Computed values

Ag₄Cd₂Sn₂Te₇Se [Cm, no. 8], middle dopant–dopant configuration by revPBE0 => computed largest spacing between adjacent energy levels near the Fermi level 1.264 eV, computed energy of the lowest unoccupied state relative to the highest occupied state 1.264 eV
CrNbCN [R3m], (11-20) surface, 7.6 Å film by DFT-r2SCAN => total magnetic moment per atom 0.76 μ_B/atom
GdCoC [P42/mmc], B substituting for C, 1 in 8 by DFT-PBEsol (remark: doubtful) => average DOS within approximately ±0.4 eV of the Fermi level 0.726 states/eV per atom, spin polarisation in the vicinity of the Fermi level 26.83 %, net spin magnetic moment per cell 52.99 μB, largest atomic spin magnetic moment 6.920 μB
Au₇CuSn₈ [P3̄m1, no. 164], neutral gold-on-tin antisite defect (site 3 of 4), 48-atom cell, μ_i = μ_i(pure element) by SG4 (remark: doubtful: it includes the strain energy of another functional's geometry) => E_f 0.84 eV
Y₃MnAl₃SiGe [P6̄, no. 174] by DFT-PBEsol => total magnetic moment per atom 0.19 μ_B/atom
Mn7As2P2 [Amm2] by BEEF-vdW => average DOS within approximately ±0.4 eV of the Fermi level 0.762 states/eV per atom, spin polarisation in the vicinity of the Fermi level -25.99 %, largest atomic spin magnetic moment 3.665 μB
Ni₇Ru [P6̄m2, no. 187] by DFT-r2SCAN => cell volume per atom 11.1 Å^3/atom
LiBa₄Ta₃O₁₂ [Im3̄m, no. 229], neutral hydrogen interstitial, 40 atoms/cell by DFT-r2SCAN => computed largest spacing between adjacent energy levels near the Fermi level 3.325 eV, computed energy of the lowest unoccupied state relative to the highest occupied state 0.000 eV
Ba₄SrGaAl₅ [P6̄m2, no. 187], neutral aluminum-on-barium antisite defect (14-fold site), 44 atoms/cell by DFT-r2SCAN => average DOS within approximately ±0.4 eV of the Fermi level 0.585 states/eV per atom
Sr₂PtZn [P2₁/m, no. 11], (100) surface plane, d_slab = 11.5 Å by DFT-HSE06 (remark: doubtful) => average DOS within approximately ±0.2 eV of the Fermi level 0.379 states/eV per atom
Ta₂Ge [Pnma, no. 62], (100) surface plane, d_slab = 6.8 Å by DFT-PBEsol => WF 3.68 eV
TaWMo₄Al₂ [R3̄m, no. 166], zirconium substituting for tantalum, substituted fraction x = 1/4 by MACE-MPA-0 (machine-learned potential) => substitutional energy 0.63 eV